Within RPBE ΔSCF on r2SCAN+rVV10 geometries, a surface Cu atom (bonded to H and 8 Cu; level with the adsorbate-free surface's top heavy atom; one of 3 alike) beside reacted GeH4 (split into GeH3 (on Cu) and H (on Cu)) on bare (100)-oriented copper surface (adsorbate coverage of 0.99 per nm²) (remark: its lab check passed, but had no case like this; other products may be lower) is found to have a Cu 2p3/2 BE (vs. EF, one-point calibration to experiment) of 932.62 eV and a XPS chemical shift of Cu 2p3/2 from the substrate component of -0.19 eV.

Within r2SCAN ΔSCF on r2SCAN+rVV10 geometries, a surface Cu atom (bonded to O; 1.1 Å below the adsorbate-free surface's top heavy atom; one of 4 alike) beside reacted SiHMe3 (split into C3H9Si (on O) and OH (with O from the slab, with no bond to the surface)) on bare Cu2O(111) surface (adsorbate coverage of 0.81 per nm²) (remark: its lab check passed, but had no case like this; another termination may be more stable; the surface is metastable, as it has a lower form; includes a rearrangement of the slab; its calibration, in a metal, may not carry over; other products may be lower; less sure for a transition metal in a compound) is found to have a Cu 2p3/2 binding energy (referenced to the vacuum level of the adsorbate-free surface, calibrated to one measured line) of 937.59 eV.